| Compound | Space group | Method | Refractive index n (λ → ∞) | Optical dielectric constant | Index of refraction n for 589 nm light | Long-wavelength birefringence | 589 nm birefringence | Direct optical absorption onset E_onset at 1 μm⁻¹ [eV] |
|---|---|---|---|---|---|---|---|---|
| CaNa2O6Os | P2_1/c, No. 14 | r2SCAN shifted to the HSE06 gap | 2.45 | 5.99 | 2.83 | 0.050 | 0.103 | 2.48 |